DFT results

With r2SCAN, we obtain for a neutral nickel vacancy (site 1 of 2) in ScNi₂AsO₆ (No. 146) (40-atom cell, chemical potentials of the pure elements) (remark: doubtful: it includes the strain energy of another functional's geometry) a defect formation enthalpy ΔHf of 3.70 eV.
With SevenNet-l3i5 (machine-learned potential), we obtain for a neutral nickel vacancy (site 1 of 2) in FePtPdNi (No. 38) (32-atom cell, chemical potentials of the pure elements) a defect formation enthalpy ΔHf of 1.36 eV.
Calculations on a neutral H interstitial in NbNi14Zn (P4/mmm) (32-atom cell, from the pure elements) with PBEsol yield a defect formation enthalpy ΔHf of -0.29 eV.
With r2SCAN+SOC, we obtain for a neutral indium vacancy in Mg₉In₄ (No. 87) (Mg-rich environment, 39 atoms per supercell) (remark: doubtful: it includes the strain energy of another functional's geometry) a defect formation enthalpy ΔHf of 0.86 eV.